Simulation summary

Calculations on Fe$_3$MnNi$_5$Pd [Pmm2, orthorhombic] with r²SCAN (remark: doubtful: it relaxed to a cell whose proportions differ from the given one's by over 8%) yield an E$_{form}$ of -0.10 eV per atom.

Calculations on cubic perovskite BaO$_3$Ru with GGA-PBEsol (remark: doubtful) yield an E$_{form}$ of -1.83 eV per atom.

Calculations on C$_2$Ge$_3$Si$_3$ [Pm, monoclinic] with r²SCAN yield an E$_{form}$ of 0.51 eV per atom.

Calculations on K2CdGeSe4 [I-42m] with GGA-PBEsol yield an E$_{form}$ of -0.79 eV per atom.

Calculations on PtSSe$_5$SnZr [Cm, monoclinic] with rev-vdW-DF2 yield an E$_{form}$ of -0.70 eV per atom.

With GGA-PBEsol, we obtain for BaCa$_2$Cu$_2$N$_2$Sr [Amm2, orthorhombic] an E$_{form}$ of -0.43 eV per atom.

With r²SCAN, we obtain for TiNbPdZn [P4mm] an E$_{form}$ of -0.32 eV per atom.

With r2SCAN+rVV10, we obtain for GeTi$_2$ [P-62m, hexagonal] (remark: doubtful: it includes the strain energy of another functional's geometry) an E$_{form}$ of -0.68 eV per atom.

Calculations on BaIn$_2$Ir [Cmcm, orthorhombic] with HSE (remark: doubtful: it includes the strain energy of another functional's geometry) yield an E$_{form}$ of -0.46 eV per atom.

Calculations on Ca$_5$Sr$_3$ [R-3m, rhombohedral] with MACE-MPA-0 (machine-learned potential) yield an E$_{form}$ of 0.02 eV per atom.

With SOGGA, we obtain for Al$_2$Cu$_4$Zn$_3$ [P-3m1, trigonal] (remark: doubtful: it includes the strain energy of another functional's geometry) an E$_{form}$ of -0.14 eV per atom.

Calculations on Ag$_3$Pd$_4$Ta$_2$ [C2/m, monoclinic] with PET-OMAD-S (machine-learned potential) yield an E$_{form}$ of -0.20 eV per atom.